Calculated properties

When V substituting for Co in MnCo2Sn in Fm-3m (1 in 16) is calculated with r2SCAN meta-GGA (remark: doubtful), the density of states within about 0.4 eV of the Fermi level is 0.547 states/eV per atom, the spin polarisation near the Fermi level is -6.34 %, the net spin moment of the cell is 37.88 μB and the largest spin moment on one atom is 3.510 μB. When AuAsTe in Cm, #8 is calculated with DFT-LDA, the density of states within about 0.2 eV of the Fermi level is 0.313 states/eV per atom and the mean Fermi velocity is 7.141 10⁵ m/s. We ran r2SCAN meta-GGA on phosphorus at the sulfur position (P(S)) in Cu2GeSSe2 in Cm, #8 (site fraction 1/6) and found that its lattice constant a is 6.660 Å, its lattice constant b is 11.56 Å, its lattice constant c is 6.344 Å, its mean distance from the doped site to its 4 nearest neighbours is 2.266 Å and its change in volume per atom is -0.229 %. We ran r2SCAN meta-GGA on the (11-20) surface plane of Cs4HgP2 in R-3m, #166 (d_slab = 9.2 Å) and found that its electron affinity is 1.70 eV. We ran GGA-PBEsol on the (110) surface plane of Sc8PdCu2 in C2/m, #12 (d_slab = 13.4 Å) and found that its density of states within about 0.2 eV of the Fermi level is 1.299 states/eV per atom. We ran r2SCAN meta-GGA on the (11-20) surface plane of Pb2CdSeTe2 in P3m1, #156 (d_slab = 8.7 Å) and found that its electron affinity is 3.81 eV. When the (10-10) surface of RuZn2Si in P63/mmc (10.3 Å film) is calculated with BEEF-vdW (remark: doubtful), the density of states within about 0.2 eV of the Fermi level is 0.435 states/eV per atom. We ran r2SCAN meta-GGA on the (11-20) surface of AlGeO3 in P-31m (7.3 Å film) and found that its mean distance to the nearest neighbour is 1.757 Å, its distance between the film's outermost nuclei is 6.701 Å and its shortest distance between two atoms is 1.691 Å. When the (111) surface of Ni6In2C in Fm-3m (17.3 Å film) is calculated with r²SCAN+rVV10, the work function is 4.90 eV. When Cd5Hg3Te8 in Fmm2, #42 is calculated with HSE06 hybrid DFT, the theoretical widest gap near the Fermi level is 0.841 eV and the theoretical gap between filled and empty levels is 0.841 eV. We ran HSE06 hybrid DFT on CaAg2GeS4 in I222, #23 and found that its theoretical band gap is 1.36 eV. When the (010) surface plane of dihafnium nitride in Pnnm, #58 (d_slab = 8.2 Å) is calculated with GGA-PBEsol, the work function is 3.58 eV. When the (11-20) surface plane of TiNiAl2 in P3m1, #156 (d_slab = 9.8 Å) is calculated with vdW-DF-cx, the work function is 3.75 eV. We ran PET-OMat-S (machine-learned potential) on the (11-20) surface of ScCuIn in P63/mmc (6.7 Å film) and found that its surface energy is 1.28 J/m2. We ran HSEsol on beryllium at the germanium position (Be(Ge)) in copper germanium sulfide in Imm2, #44 (site fraction 1/5) and found that its density of states within about 0.4 eV of the Fermi level is 0.162 states/eV per atom. When the (110) surface plane of CoSn4 in Ccce, #68 (d_slab = 10.9 Å) is calculated with DFT-LDA, the work function is 4.42 eV.